We ran r2SCAN on HSE06 geometries on Rh(i) in monoclinic HfO2 in P21/c, monoclinic (charge +2, spin 1/2, about Ci symmetry, nucleus: Hf with 7 O at 2.02 to 2.29 Å, 4.72 Å from the atom with the most spin, mean of 2 alike) and found that its net unpaired spin inside the atomic Voronoi polyhedron is 0.006 electrons. When Ag on Si's site in 3C-SiC in F-43m (3C polytype, charge -2, spin 1/2, about C3v symmetry, nucleus: Ag with 4 C at 2.15 to 2.16 Å, part of the defect, 2.16 Å from the atom with the most spin) is calculated with r2SCAN on HSE06 geometries, the net unpaired spin inside the atomic Voronoi polyhedron is 0.179 electrons.